Computed values

YAgZn3 in Cmcm / DFT (r2SCAN) / CIE L* 83 / a* 3 / color parameter b* 21 / C* 21
orthorhombic CoFe in Imma / DFT (r2SCAN) / CIE L* 76 / a* 1 / color parameter b* 0.00 / C* 1
CaCuIn6 in P4/mmm / DFT (r2SCAN) / CIE L* 87 / a* 0.00 / color parameter b* -3 / C* 3
trigonal Ga₂Mg₇ in P3̄1m / DFT (r2SCAN) / CIE L* 95 / a* 0.00 / color parameter b* -1 / C* 1